DFT results

At the r²SCAN level, delta-tungsten mononitride (+2.4% (0001) biaxial strain, out-of-plane dimension fixed) shows a density of states within about 0.2 eV of the Fermi energy of 0.516 states/eV per atom, a Fermi-surface average of vF of 6.960 10⁵ m/s, an energy relative to the unstrained structure of 29.53 meV per atom and a mean biaxial stress (tension positive) of 18.66 GPa.

According to GGA-PBEsol, trinickel disulfide (space group R32, #155) (+3.6% isotropic strain within the (11-20) plane) has a density of states within about 0.2 eV of the Fermi energy of 0.468 states/eV per atom.

According to MACE-MPA-0 (machine-learned potential), HfPbSr2O6 (space group Fm-3m, #225) has a G_VRH of 74.55 GPa, a Young's modulus E in the Hill approximation of 190.7 GPa, an elastic modulus C11 of 271.3 GPa, an elastic modulus C12 of 79.67 GPa, an elastic modulus C44 of 62.98 GPa and a polycrystalline Poisson's ratio ν (Hill average) of 0.279.

According to GGA-PBEsol, Zn2Si2C3 (space group R3m, #160) has a calculated E_gap of 0.00 eV.

According to GGA-PBEsol, CaRuO3 (space group Pnma) has a density of states within about 0.4 eV of the Fermi energy of 0.669 states/eV per atom, a spin polarization ratio near the Fermi energy of -13.23 % and a maximum local spin moment of 0.632 μ_B.

At the GGA-PBEsol level, Al8P3NAs4 (space group R3m, #160) (remark: doubtful) shows a G_VRH of 39.38 GPa, a Young's modulus E in the Hill approximation of 102.0 GPa, an elastic modulus C11 of 138.8 GPa, an elastic modulus C12 of 65.70 GPa, an elastic modulus C13 of 43.13 GPa and an elastic modulus C33 of 165.2 GPa.

According to SCAN, AgScSTe (space group Pmm2, #25) has a calculated Eg (direct) of 0.689 eV.

According to MACE-MPA-0 (machine-learned potential), ordered Sn0.3125Ge0.6875 (space group Pmm2, #25) (+0.75% isotropic strain within the (010) plane) has an energy relative to the unstrained structure of 0.860 meV per atom and a mean biaxial stress (tension positive) of 0.691 GPa.

At the LDA (VWN) level, InGaS2 (space group R3m) shows a CBM effective mass of 0.14 m_e.

At the GGA-PBE level, Mn8La3B6 (space group Fmmm, #69) shows a lattice parameter a of 5.346 angstrom, a unit-cell parameter b of 9.527 angstrom and a lattice parameter c of 17.23 angstrom.

According to GGA-PBEsol, titanium digermanide (space group P6/mmm, #191) has an E_form of -0.17 eV/atom.

According to PBE+D3(BJ), InGa3Te4 (space group P3m1) has a ρ_calc of 5.578 g cm⁻³, an average nearest-neighbor distance of 2.628 angstrom, a lattice parameter a of 4.138 angstrom, a lattice parameter c of 16.75 angstrom and a mean Te-site bond distance (CN = 3) of 2.727 angstrom.